According to BLYP, the GaHf₅Mn₄ (110) surface (No. 123) (slab thickness = 6.7 Å) has a vacuum work function of 3.54 eV.